compound & space group & case & expt. & theory & remark & net magnetic moment μ [μB/atom] \\
\hline
tetragonal BaMn₂Sb₂ & I4/mmm & uniaxial [100] strain of +2% & - & vdW-DF-C09 & not the ground state & 1.44 \\
tetragonal AgFeI₄ & I-4 & - & - & PBEsol+SOC & not the ground state & 0.82 \\
L12-ordered CoPd₃ & - & - & CoPd3 (phase not stated): saturation moment per atom 0.85 μB (extrapolated to 0 K and infinite field, magnetic induction) & HSE06 & - & 0.84 \\
tetragonal ZrIr₂Fe & P4/mmm & - & - & LDA (VWN) & - & 0.41 \\
tetragonal Mn₂InGe & P4/mmm & - & - & r2SCAN & doubtful: it relaxed to a cell whose proportions differ from the given one's by over 8% & 1.89 \\
tetragonal Y₃CoNi₂ & P4/mmm & - & - & BEEF-vdW & - & 0.08 \\
trigonal TiV₂S₃Se₃ & P3m1 & - & - & HSE06+D3(BJ) & - & 0.23 \\
cubic HfRuCoAl & F-43m & in the unit cell of HfRuIrAl & - & WC & - & 0.00 \\